First-principles data

Pd7W (space group Fm-3m, cubic) by DFT-PBEsol → DOS near EF (about ±0.2 eV) 1.010 states/eV per atom
ZrNiSi2 (space group Pmn21) by HISS+SOC → cell volume per atom 14.0 Å3/atom
BaCa3H4Mg4Sb4 (space group I4mm, tetragonal) by PET-OMAD-S (machine-learned potential) → compression modulus 39 GPa
CMn2 (space group P6_3/mmc, hexagonal) by HISS → compression modulus 350 GPa
KNi2IO6 (space group R3) by DFT-PBEsol (remark: not the ground state; doubtful: the run may have ended in a false, metastable or unconverged electronic or spin state) → cell volume per atom 11.9 Å3/atom
AlCu3Ni (space group I4mm, tetragonal), at 2.5 gigapascals by DFT-r2SCAN → unit cell dimension a 2.928 Å, lattice constant c 13.47 Å, mass density 7.944 g/cm³, mean NN distance 2.456 Å, shortest bond length from Cu to its first coordination sphere 2.445 Å, distance from copper to the furthest atom in its first coordination sphere 2.928 Å
Nb2S10Sn3 (space group C2/m, monoclinic), under +4.5% shear between [010] and [100] by r2SCAN+D3(BJ) → mean NN distance 2.430 Å, shortest bond length from Nb to its first coordination sphere 2.306 Å, distance from niobium to the furthest atom in its first coordination sphere 2.674 Å
NiSr3 (space group P6_322, hexagonal) by DFT-PBEsol (remark: doubtful: the average over energy may be far from the value at the Fermi level itself, and can even change the other way) → DOS near EF (about ±0.2 eV) 0.499 states/eV per atom
In2AlPAs2 (space group P3m1), at 3 GPa by DFT-HSE06 → computed band gap Eg 1.41 eV
AuCu2GaS4 (space group I-42m, tetragonal), under biaxial strain of +2% in the (001) plane by AM05 → DOS near EF (about ±0.2 eV) 0.632 states/eV per atom
BeNa2P2Pb (space group P3m1, trigonal) by DFT-r2SCAN → cell volume per atom 21.9 Å3/atom
Al5Ru3Ti (space group Imm2, orthorhombic), at 7.5 gigapascals by DFT-r2SCAN → unit cell dimension a 4.126 Å, b-axis length 12.02 Å, lattice constant c 5.774 Å, mass density 5.636 g/cm³, mean NN distance 2.472 Å, shortest bond length from Ti to its first coordination sphere 2.449 Å
ThSi2-type YSi2 (space group I41/amd), -0.5% biaxial strain in the (110) plane by DFT-r2SCAN → strain along the (110) plane normal 0.371 %
CoFeGeRu (space group P3m1, trigonal), P3m1 ordered phase, 33% dissimilar pairs by DFT-r2SCAN → unit cell dimension a 4.131 Å, lattice constant c 10.14 Å, mass density 9.591 g/cm³, mean NN distance 2.476 Å
C9H4IN3S2 (space group P2_1/c, monoclinic) by HSE06+D3 → computed minimum direct band gap 2.553 eV
Pd5Sn2 (space group P4/mmm, tetragonal) by DFT-r2SCAN → compression modulus 149 GPa
TaSiGe (space group P3112), -2.4% uniaxial strain along [0001] by HSE03 → computed band gap Eg 0.00 eV [experiment: unstrained TaSiGe (phase not stated): band gap = 0 eV (metallic, no gap)]
Nb2Se6Sr (space group P-31m, trigonal) by MN12-L → directionally averaged hole effective mass (harmonic mean) 0.487 mₑ, 50th-percentile optical transition energy 2.345 eV
α-molybdenum digermanide by DFT-r2SCAN → Debye temperature from elastic wave velocities 503.8 K
F6MoNi (space group R-3, rhombohedral) by SOGGA → formation energy -2.09 eV/atom
AsCdP (space group C2, monoclinic), at 2 gigapascals by DFT-r2SCAN → cell volume per atom 20.7 Å3/atom
calcium thioaluminate (space group I422, tetragonal) by MACE-MPA-0 (machine-learned potential) → wavenumber of the lowest-lying optical phonon at the Brillouin zone centre (negative if imaginary) 71.50 cm⁻¹
SrAg3 (space group P63/mmc) by DFT (LDA) (remark: doubtful) → DOS near EF (about ±0.2 eV) 0.311 states/eV per atom
CuFO2 (space group C222_1, orthorhombic), under biaxial strain of -3% in the (001) plane by vdW-DF-C09 → computed band gap Eg 0.00 eV